First-principles data

Within revPBE+SOC, a (110)-oriented platinum surface (12.6 Å slab) is found to have a DOS within ~0.2 eV of E_F of 1.720 states/eV per atom.
Within revPBE, VReSi4 (C2/m) is found to have a DOS within ~0.2 eV of E_F of 0.146 states/eV per atom.
Within DFT (PBE), a film with its surfaces parallel to the (111) planes of indium metal (t ≈ 9 Å, outermost In atoms replaced with Ta) is found to have a DOS within ~0.2 eV of E_F of 1.290 states/eV per atom.
Within r2SCAN meta-GGA, a film with its surfaces parallel to the (100) planes of Pd2InSb (≈8-Å-thick layer, indices in the ordered crystal's lattice basis) is found to have a DOS within ~0.2 eV of E_F of 0.422 states/eV per atom.
Within PW91, a (111)-oriented Co3Cu surface (Pm-3m) (4.1 Å slab) is found to have a DOS within ~0.2 eV of E_F of 0.887 states/eV per atom and a maximum spin magnetic moment on a single atom of 1.841 μB.
Within revPBE, Nb2AsP (Imm2) (remark: doubtful) is found to have a DOS within ~0.2 eV of E_F of 0.185 states/eV per atom.
a (001)-oriented rocksalt vanadium(IV) carbide surface (Fm-3m) (22.6 Å slab) was studied in WC, where its DOS within ~0.2 eV of E_F equals 0.568 states/eV per atom.
Within DFT-LDA, a (11-20)-oriented RhCo surface (P-6m2) (5.2 Å slab) is found to have a DOS within ~0.2 eV of E_F of 1.687 states/eV per atom, a spin polarization near E_F of -26.51 % and a maximum spin magnetic moment on a single atom of 1.962 μB.
A sheet of 1T-TiSe2 (P-3m1) (3 layers) was studied in SCAN, where its DOS within ~0.2 eV of E_F equals 0.220 states/eV per atom.
Ge2Sn (P-3m1) was studied in r2SCAN meta-GGA, where its DOS within ~0.2 eV of E_F equals 0.034 states/eV per atom.
a (110)-oriented fcc cobalt metal surface (6.1 Å slab) was studied in DFT (PBE), where its DOS within ~0.2 eV of E_F equals 1.156 states/eV per atom, its spin polarization near E_F equals -73.72 % and its maximum spin magnetic moment on a single atom equals 1.857 μB.
a (100)-oriented Hf2Zr3N5 surface (C2/m) (4.6 Å slab) was studied in r²SCAN+SOC, where its DOS within ~0.2 eV of E_F equals 0.198 states/eV per atom.
Within DFT (PBEsol), a (111)-oriented PdAl2 surface (Fm-3m) (13.7 Å slab) is found to have a DOS within ~0.2 eV of E_F of 0.408 states/eV per atom.
Within PBEsol+D3(BJ), the (11-20) surface of CdSnP2 (R3m) (6.3 Å film) (remark: doubtful) is found to have a DOS within ~0.2 eV of E_F of 0.205 states/eV per atom.
Within DFT-LDA, TiZrNTe2 (R3m) is found to have a DOS within ~0.2 eV of E_F of 0.368 states/eV per atom.
Within DFT (PBE), Ti2Ag (I4/mmm) is found to have a DOS within ~0.2 eV of E_F of 0.717 states/eV per atom and a mean Fermi velocity ⟨v_F⟩ of 3.308 10⁵ m/s.